First-principles data

compound  space group  theory  B/G  longitudinal wave velocity [km/s]  transverse sound velocity [km/s]  average speed of sound [km/s]  T_Debye [K]  minimum lattice thermal conductivity [W/(m K)]
trigonal ordered MoTe0.5Se1.5  #156  r2SCAN+rVV10  1.42  3.63  2.19  2.42  258  0.57